DFT results

A Ga atom (bonded to 4 O at 1.83 to 1.87 Å) in amorphous Ga-Zn mixed oxide with a molar Ga-to-Zn ratio of 2:1 (defect-free quenched configuration #2) was studied in LAK on r2SCAN geometries (remark: such values missed their lab check; a learned potential made the glass), where its NQCC C_Q for Ga-71 equals 16.1 MHz.